Formula, Case, Theory, Mean distance to the nearest neighbour [Å], Distance between the film's outermost nuclei [Å], Shortest distance between two atoms [Å]
B2 KI(110) surface, 15.4 Å thick layer, DFT-PBE, 3.714, 12.36, 3.654
alpha-NaS(10-10) surface, 4.4 Å thick layer, DFT-PBE, 2.438, 2.390, 2.154